Computed values

Within BEEF-vdW, Rh-site Au (Au_Rh) (11-fold site) in niobium rhodium silicide (NbRh₅Si) [P4/mmm, No. 123] (substituted fraction x = 1/20) (remark: doubtful: it includes the strain energy of another functional's geometry) is found to have an energy of substitution of 0.64 eV.